DFT results

compound; theory; d_TS(Al-C), breaking bond [Å]; ν‡ (magnitude of the imaginary frequency, fixed slab) [cm^-1]; net QTAIM charge on the adsorbate in the transition state [e]; zero-point energy correction to the forward activation energy [eV]
dissociation of adsorbed Al(C2H5)I into adsorbed AlI and C2H5 on the Al-terminated Al3Ti(110) surface; rev-vdW-DF2; 2.59; 47; -0.88; -0.02